First-principles data

We ran RPBE ΔSCF on r2SCAN+rVV10 geometries on a surface W atom (bonded to 10 W, and to Cl of the adsorbate; level with the adsorbate-free surface's top heavy atom; one of 2 alike) beside the adsorbed product of the step HfCl4 → HfCl3* + Cl* on bare W(110) (coverage 0.88 per nm²) (remark: its lab check passed, but had no case like this; the product may have lower forms) and found that its tungsten 4f7/2 electron binding energy below the Fermi level after calibration against a single experimental peak is 31.23 eV and its tungsten 4f7/2 core-electron binding energy shift (ΔCEBE) from the same level in the substrate is -0.16 eV.

We ran PBEsol ΔSCF on r2SCAN geometries on a W atom (bonded to 2 O at 2.06 to 2.43 Å and 8 W at 2.60 to 3.27 Å; in the electrode's outer plane) in a stack of W(110)/m-HfO2(010)/W(110) (+5.6 O/nm²) (remark: atoms' shifts narrowly missed their lab check; one small model of the interface) and found that its W 4f7/2 CEBE (zero at EF, scale calibrated to one measured line) is 31.12 eV, its W 4f core-level shift relative to the mean binding energy inside the electrode is -0.02 eV, its tungsten 4f binding energy shift excluding final-state screening, measured from the average line inside the electrode is 0.11 eV and its final-state effect on the tungsten 4f binding energy relative to the average inside the electrode is -0.13 eV.